Zr₇I₆Br₈ (R3, No. 146), temperature: 900, bands: hse06, doping: 19 | Boltzmann transport in two models of scattering (r2SCAN's bands fitted to HSE06's, with spin-orbit coupling) | two-signed Seebeck coefficient at 900 K: 219 uV/K
SnGeTeSe (P2₁/m, No. 11), temperature: 900, bands: hse06, doping: 19 | Boltzmann transport in two models of scattering (r2SCAN's bands fitted to HSE06's, with spin-orbit coupling) | two-signed Seebeck coefficient at 900 K: 282 uV/K